Computed values

1. beryllium chloride (BeCl$_2$) [P4$_2$/nmc]: r²SCAN+rVV10 theoretical density 2.29 g/cm³, formation energy with respect to competing phases 27 meV per atom, cohesive energy (E$_{coh}$) 3.85 eV per atom [experiment: BeCl2 (phase not stated): density = 1.9 g/cm³ (specific gravity), cohesive energy = 258.9 kcal/mol]
2. As$_2$Te$_2$Se [P2$_1$/c], temperature: 300: derived from AMSET without the carriers' screening of phonons (r²SCAN's bands fitted to HSE06's, with spin-orbit coupling), and from the phonons' Boltzmann equation (r²SCAN+rVV10) n-type zT_max at 600 K with κ$_{lat}$ extrapolated from 300 K 1.84